Computed values

amorphous In-Ga-Zn-O (In:Ga:Zn = 2:3:1), O atom (bonded to 3 In and 1 Ga; to 2 In and 1 Ga without the defect; 2.63 Å from the defect) at an O vacancy holding one H (charge +1; as H on metal; the missing O was bonded to 1 In, 2 Ga and 1 Zn; nearest metals Ga at 1.8 Å, Zn at 2.2 Å, In at 2.4 Å, Ga at 3.1 Å and Zn at 3.5 Å)
functional: HSE06 on r2SCAN geometries
remark: such values missed their lab check; a learned potential made the glass; includes a lasting rearrangement of the glass
quadrupole coupling C_Q of ¹⁷O: -4.28 MHz

amorphous gallium zinc oxide with an atomic Ga:Zn ratio of 2:1, O atom (bonded to 3 Ga and 1 Zn; 2.76 Å from the defect) at an O vacancy holding one H (charge +1; as H on metal; the missing O was bonded to 2 Ga and 2 Zn; nearest metals Ga at 1.7 Å, Ga at 2.2 Å, Zn at 2.5 Å, Zn at 2.5 Å and Zn at 2.9 Å)
functional: HSE06 on r2SCAN geometries
remark: such values missed their lab check; a learned potential made the glass
quadrupole coupling C_Q of ¹⁷O: -2.97 MHz

amorphous gallium zinc oxide with an atomic Ga:Zn ratio of 5:1, O atom (bonded to 3 Ga; 3.71 Å from the defect) at interstitial H (charge +1; as a hydroxyl; nearest metals Ga at 2.3 Å, Ga at 2.4 Å, Ga at 2.6 Å, Zn at 2.6 Å and Ga at 3.1 Å)
functional: HSE06 on r2SCAN geometries
remark: such values missed their lab check; a learned potential made the glass
quadrupole coupling C_Q of ¹⁷O: 5.56 MHz

amorphous Ga$_2$O$_3$, O atom (bonded to 3 Ga; 3.26 Å from the defect) at interstitial H (charge -1; as a hydroxyl; nearest metals Ga at 2.4 Å, Ga at 2.5 Å, Ga at 2.8 Å, Ga at 3.0 Å and Ga at 3.0 Å)
functional: LAK on r2SCAN geometries
remark: such values missed their lab check; a learned potential made the glass; metals trap two of the electrons; includes a lasting rearrangement of the glass
quadrupole coupling C_Q of ¹⁷O: 4.75 MHz

amorphous indium zinc oxide with an atomic In:Zn ratio of 1:2, O atom (bonded to 1 In and 3 Zn; 2.91 Å from the defect) at an O vacancy (charge +2; the missing O was bonded to 3 In and 1 Zn; nearest metals In at 2.2 Å, Zn at 2.2 Å, In at 2.5 Å, In at 2.5 Å and Zn at 3.2 Å)
functional: r2SCAN
remark: such values missed their lab check; a learned potential made the glass; includes a lasting rearrangement of the glass
quadrupole coupling C_Q of ¹⁷O: 3.58 MHz
field-gradient asymmetry η: 0.25

amorphous In-Ga-Zn-O (In:Ga:Zn = 2:1:3), O atom (bonded to 1 In, 1 Ga and 2 Zn; 3.96 Å from the defect) at an O vacancy holding two H (charge +2; as one H on metal and a hydroxyl; the missing O was bonded to 3 In and 1 Zn; nearest metals In at 2.0 Å, Zn at 2.3 Å, In at 2.4 Å, In at 2.8 Å and Zn at 2.8 Å)
functional: HSE06 on r2SCAN geometries
remark: such values missed their lab check; a learned potential made the glass
quadrupole coupling C_Q of ¹⁷O: 1.07 MHz

amorphous In-Ga-Zn-O (In:Ga:Zn = 1:4:1), O atom (bonded to 2 In and 2 Ga; 3.10 Å from the defect) at an O vacancy (charge 0; the missing O was bonded to 1 In, 2 Ga and 1 Zn; nearest metals Ga at 1.5 Å, Zn at 1.8 Å, In at 2.3 Å, Ga at 2.8 Å and Zn at 3.1 Å)
functional: HSE06 on r2SCAN geometries
remark: such values missed their lab check; a learned potential made the glass
quadrupole coupling C_Q of ¹⁷O: -1.38 MHz